{"compound": "CaRhSi", "space_group": "P4/nmm, No. 129", "system": "As-on-Si substitution, 1-in-8 replacement", "method": "PET-OMat-S (machine-learned potential)", "substitution energy [eV]": 0.0}
{"compound": "phi-AgIn2", "space_group": "I4/mcm", "system": "Cd substituting for Ag, 1 in 8", "method": "HSE06 hybrid DFT", "substitution energy [eV]": 0.3}
{"compound": "Ru₃Ir(112̄0)", "space_group": "P6̄m2, No. 187", "system": "4.0 Å thick film", "method": "vdW-DF-cx", "remark": "doubtful", "DOS within ~0.2 eV of EF [states/eV per atom]": 1.617}
{"compound": "C15 NbCr₂", "system": "Si-on-Cr substitution, 1-in-16 replacement", "method": "GGA-PBEsol", "DOS within ~0.4 eV of EF [states/eV per atom]": 0.980}
{"compound": "CrWB₂", "space_group": "I4₁md, No. 109", "method": "r2SCAN meta-GGA", "volume [Å³ per atom]": 9}
{"compound": "Zr₂TiVN₄", "space_group": "R3m, No. 160", "system": "Ni-on-vanadium substitution, 1-in-4 replacement", "method": "r2SCAN meta-GGA", "remark": "doubtful: the cells may differ in a second way, such as a distortion that only some of them made, so their differences needn't come from the stated change", "substitution energy [eV]": 2.9}
{"compound": "Pb₄SnS₅(112̄0)", "space_group": "R3̄m, No. 166", "system": "4.2 Å thick film", "method": "GGA-PBEsol", "ionization potential [eV]": 4.7}
{"compound": "In₃Ga₂AlN₆", "space_group": "P2, No. 3", "system": "C-on-N substitution (next to 2 Ga and 2 In), 1-in-12 replacement", "method": "M06-2X", "remark": "doubtful", "computed max. energy gap near EF [eV]": 1.551, "net spin magnetization integrated over the cell [Bohr magnetons]": 1, "max. atomic spin moment ms [Bohr magnetons]": 0.349}
{"compound": "tellurium trioxide", "space_group": "R3̄c, No. 167", "system": "Hf-on-Te substitution, 1-in-8 replacement", "method": "GGA-PBEsol", "net spin magnetization integrated over the cell [Bohr magnetons]": 2, "max. atomic spin moment ms [Bohr magnetons]": 0.133}
{"compound": "Ge₂As₂Te₅", "space_group": "P3̄m1, No. 164", "system": "Ag-on-Te substitution (next to 3 As), 1-in-20 replacement", "method": "PET-OMAD-S (machine-learned potential)", "remark": "doubtful: it includes the strain energy of another functional's geometry", "substitution energy [eV]": 0.8}
{"compound": "Heusler Co₂MnGa", "space_group": "Fm3̄m, No. 225", "system": "Ti-on-Ga substitution, 1-in-8 replacement", "method": "N12", "remark": "doubtful: it includes the strain energy of another functional's geometry", "substitution energy [eV]": 0.2}
{"compound": "MgNiSi", "space_group": "P4/nmm, No. 129", "system": "Al-on-Ni substitution, 1-in-8 replacement", "method": "MS-PBEl", "remark": "doubtful: it includes the strain energy of another functional's geometry", "substitution energy [eV]": 0.8}